First-principles data

r2SCAN meta-GGA gives BaSb2Zn in Pnma, No. 62 an incompressibility of 38 GPa.

r2SCAN meta-GGA predicts that BaIn5Pt2 in Immm, No. 71 has an incompressibility of 68 GPa.

r2SCAN meta-GGA gives CdO6Sb2 in P-31m, No. 162 an incompressibility of 129 GPa.

r2SCAN meta-GGA gives Ca3Ga2Si3O12 in Ia-3d an incompressibility of 164 GPa.

r2SCAN meta-GGA gives Ca2PRh3 in R-3m, No. 166 an incompressibility of 133 GPa.

r2SCAN meta-GGA predicts that La2O4Zn in P42/ncm, No. 138 has an incompressibility of 133 GPa.

r2SCAN+rVV10 predicts that CsF5Te in Pnma, No. 62 has an incompressibility of 18 GPa.

r2SCAN meta-GGA gives O4S2Sc4Te in Amm2, No. 38 an incompressibility of 110 GPa.

r2SCAN meta-GGA predicts that Al4Co5Fe in R-3m, No. 166 has an incompressibility of 186 GPa.

r2SCAN+rVV10 gives Y7Ga2Te2 in Imm2 an incompressibility of 63 GPa.

GGA-PBEsol predicts that Bi4Sc5Te in I4/m, No. 87 has an incompressibility of 66 GPa.

r2SCAN meta-GGA gives Ca3Ge4Pd4 in Immm, No. 71 an incompressibility of 84 GPa.

r2SCAN meta-GGA gives N4ZnZr6 in Cmcm, No. 63 an incompressibility of 194 GPa.

r2SCAN+rVV10 gives PdPt4Sb2 in P4/mmm, No. 123 an incompressibility of 190 GPa.

r2SCAN meta-GGA predicts that B3Mo3Ni in Cmcm, No. 63 has an incompressibility of 319 GPa.

r2SCAN meta-GGA predicts that Ac6NpO12 in R-3 has an incompressibility of 115 GPa.

r2SCAN meta-GGA predicts that Sc2TeS2 in Immm has an incompressibility of 55 GPa.

r2SCAN+rVV10 gives Sn2O3 in R-3 an incompressibility of 40 GPa.

r2SCAN+rVV10 predicts that CaGe3Se4 in R3m has an incompressibility of 41 GPa.

r2SCAN meta-GGA predicts that AgO2Sm in R-3m, No. 166 has an incompressibility of 111 GPa.

r2SCAN meta-GGA predicts that B6InLa4Ni2 in Cmmm, No. 65 has an incompressibility of 62 GPa.

r2SCAN+rVV10 gives Ba2Cu3VS6 in C2/c an incompressibility of 47 GPa.

r2SCAN meta-GGA predicts that Cu2GeS2Se in Cc, No. 9 has an incompressibility of 77 GPa.

r2SCAN+rVV10 predicts that CdCu2Se2SnTe2 in Fmm2, No. 42 has an incompressibility of 57 GPa.

r2SCAN+rVV10 gives Dy4MgS7 in Cm, No. 8 an incompressibility of 81 GPa.

r2SCAN+U predicts that Cr2MnO8 in Pnnm, No. 58 has an incompressibility of 38 GPa.

r2SCAN meta-GGA predicts that HoInMg in P-62m, No. 189 has an incompressibility of 60 GPa.

r2SCAN meta-GGA gives Bi3Pd12Y in P4/mmm, No. 123 an incompressibility of 140 GPa.

r2SCAN meta-GGA predicts that Fe3Ni13 in Im-3m has an incompressibility of 212 GPa.

r2SCAN meta-GGA gives Pd8Se in I4/mmm an incompressibility of 171 GPa.

r2SCAN+rVV10 predicts that Au4InSb3 in Cmmm, No. 65 has an incompressibility of 94 GPa.

r2SCAN meta-GGA gives NbMo3 in Immm an incompressibility of 248 GPa.